First-principles data

Formula & Space group & Case & Theory & Local spin population from Voronoi analysis [electrons] \\
\hline
BN & F-43m & Si on B's site next to a vacancy of N, charge 0, spin 1, about C3v symmetry, nucleus: Si with 3 N at 1.85 Å and 3 B at 2.18 Å, part of the defect and with the most spin & DD-PBE0 on HSE06 geometries & 0.361 \\
magnesia & - & magnesium-site mercury (Hg$_{\mathrm{Mg}}$), charge +2, spin 1, about Oh symmetry, nucleus: Mg with 6 O at 2.05 to 2.16 Å, 3.05 Å from the atom with the most spin, mean of 12 alike & DD-PBE0 on HSE06 geometries & -0.004 \\
monoclinic hafnium dioxide & P2$_1$/c & niobium-tin pair (Nb$_{\mathrm{Hf}}$–Sn$_{\mathrm{Hf}}$), charge -2, spin 1/2, about C1 symmetry, nucleus: Sn with 3 O at 2.15 to 2.25 Å, part of the defect, 3.22 Å from the atom with the most spin & r²SCAN on HSE06 geometries & -0.006 \\
β-trisilicon tetranitride & P6$_3$/m & silicon-site cadmium (Cd$_{\mathrm{Si}}$), charge -1, spin 1/2, about Cs symmetry, nucleus: Si with 4 N at 1.73 to 1.74 Å, 3.3 Å from the atom with the most spin, mean of 2 alike & HSE06 & -0.001 \\